Calculated properties

ZnAl2O4 spinel (Fd-3m), (110) surface | r²SCAN+rVV10 | ionization potential (semilocal DFT) 6.83 eV | semi-local DFT electron affinity (EA) 2.06 eV
silver zinc gallium sulfide AgZnGaS3 (I-42d, tetragonal), (110) surface plane | r²SCAN+rVV10 | ionization potential (semilocal DFT) 6.08 eV | semi-local DFT electron affinity (EA) 4.38 eV
Bi2Si2O7 (C2/m), (010) surface | r2SCAN | ionization potential (semilocal DFT) 5.56 eV | semi-local DFT electron affinity (EA) 2.81 eV
magnesium sesquicarbide (C2/m, monoclinic), (010) surface plane | r2SCAN | ionization potential (semilocal DFT) 4.20 eV | semi-local DFT electron affinity (EA) 2.33 eV
Y2Ge2O7 (P43212), (001) surface | r2SCAN | ionization potential (semilocal DFT) 6.49 eV | semi-local DFT electron affinity (EA) 1.79 eV
sodium copper telluride NaCuTe (P4/nmm, tetragonal), (001) surface plane | r2SCAN | ionization potential (semilocal DFT) 2.89 eV | semi-local DFT electron affinity (EA) 1.70 eV
KBaBiWO6 (F-43m), (100) surface, against: GaAs | r²SCAN+rVV10 (remark: about 1.9 eV more on a face of like energy; a learned potential puts a cut that couldn't be used 0.07 J/m² lower; the crystal distorts in a learned potential) | ionization potential (semilocal DFT) 3.58 eV | semi-local DFT electron affinity (EA) 1.35 eV
ZnInAsTe (Cc), (010) surface | r²SCAN+rVV10 | ionization potential (semilocal DFT) 5.18 eV | semi-local DFT electron affinity (EA) 4.20 eV
MoSmO4Cl (C2/m, monoclinic), (010) surface plane | r²SCAN+rVV10 (remark: 4f levels left out) | ionization potential (semilocal DFT) 7.31 eV | semi-local DFT electron affinity (EA) 4.25 eV
Ca4N2S (Pnma, orthorhombic), (001) surface plane | r²SCAN+rVV10 | ionization potential (semilocal DFT) 2.59 eV | semi-local DFT electron affinity (EA) 0.19 eV
CdK2GeS4 (I-42m, tetragonal), (100) surface plane | r²SCAN+rVV10 | ionization potential (semilocal DFT) 6.39 eV | semi-local DFT electron affinity (EA) 3.40 eV
Ca3Al2O6 (R-3m), (01-12) surface, atoms: as cut | r2SCAN | ionization potential (semilocal DFT) 4.91 eV | semi-local DFT electron affinity (EA) 1.11 eV
MgAs2O6 (P-31m), (10-12) surface | r²SCAN+rVV10 | ionization potential (semilocal DFT) 8.39 eV | semi-local DFT electron affinity (EA) 4.32 eV
chalcopyrite copper gallium sulfide (I-42d, tetragonal), (110) surface plane, against: ZnS | r²SCAN+rVV10 | ionization potential (semilocal DFT) 5.38 eV | semi-local DFT electron affinity (EA) 3.97 eV
Pd4Te3Br4 (P-1, triclinic), (011) surface plane | r²SCAN+rVV10 | ionization potential (semilocal DFT) 6.06 eV | semi-local DFT electron affinity (EA) 5.32 eV
thallium barium vanadium oxide TlBaVO4 (Pnma, orthorhombic), (001) surface plane | r²SCAN+rVV10 | ionization potential (semilocal DFT) 4.77 eV | semi-local DFT electron affinity (EA) 1.01 eV
Cs2(OH)Cl (P21/m), (11-2) surface, atoms: as cut | r²SCAN+rVV10 | ionization potential (semilocal DFT) 4.76 eV | semi-local DFT electron affinity (EA) 0.07 eV
triclinic nickel metavanadate, (010) surface plane | r²SCAN+U+rVV10 | ionization potential (semilocal DFT) 7.87 eV | semi-local DFT electron affinity (EA) 5.70 eV
aluminium phosphate (P21, monoclinic), (10-1) surface plane, atoms: as cut, against: water | r²SCAN+rVV10 | ionization potential (semilocal DFT) 6.99 eV | semi-local DFT electron affinity (EA) 0.75 eV
silver zinc aluminum telluride AgZn2AlTe4 (I-4, tetragonal), (102) surface plane | r²SCAN+rVV10 | ionization potential (semilocal DFT) 5.35 eV | semi-local DFT electron affinity (EA) 3.88 eV
yttrium scandium oxide YSc3O6 (Ia-3, cubic), (111) surface plane | r2SCAN | ionization potential (semilocal DFT) 6.43 eV | semi-local DFT electron affinity (EA) 2.26 eV
cesium terbium zinc selenide CsTbZnSe3 (Cmcm, orthorhombic), (100) surface plane | r²SCAN+rVV10 (remark: 4f levels left out) | ionization potential (semilocal DFT) 4.83 eV | semi-local DFT electron affinity (EA) 2.33 eV
AlZnSbTe (Pmm2, orthorhombic), (010) surface plane | r²SCAN+rVV10 (remark: from the mean of two faces 0.4 eV apart) | ionization potential (semilocal DFT) 4.94 eV | semi-local DFT electron affinity (EA) 3.88 eV
magnesium triflate (R-3, rhombohedral), (0001) surface plane | r²SCAN+D3 | ionization potential (semilocal DFT) 8.36 eV | semi-local DFT electron affinity (EA) 0.60 eV